[r²SCAN+rVV10] Cr adatom on freestanding pristine 1H-WSe2 monolayer, biaxially stretched by 4%, at its adsorption site (remark: this method missed its lab check): atom-to-midplane distance of the sheet = 2.98 angstrom
[r²SCAN+rVV10] In adatom on freestanding pristine 1H-MoS2 monolayer, biaxially stretched by 6%, transition-state structure for through-plane migration across the sheet: atom-to-midplane distance of the sheet = 1.95 angstrom, net Bader charge of In = 0.86 e, Hirshfeld spin moment of In = 0.10 Bohr magnetons, total magnetisation = 1 Bohr magnetons, nearest-neighbor In–S distance = 2.42 angstrom, nearest-neighbor In–Mo distance = 2.96 angstrom
[r²SCAN+rVV10] one Ti atom on free-standing monolayer 1T-ZrS2 with two S vacancies, one in each face and as close as they can be, where it lands (remark: this method missed its lab check): atom-to-midplane distance of the sheet = 2.33 angstrom
[r²SCAN+rVV10] one Pb atom on free-standing monolayer 1H-MoS2 with Re in place of one Mo, at the transition state for passing through: atom-to-midplane distance of the sheet = 0.70 angstrom, net Bader charge of Pb = 0.77 e, Hirshfeld spin moment of Pb = 0.02 Bohr magnetons, total magnetisation = 1 Bohr magnetons, nearest-neighbor Pb–S distance = 2.32 angstrom, nearest-neighbor Pb–Re distance = 2.48 angstrom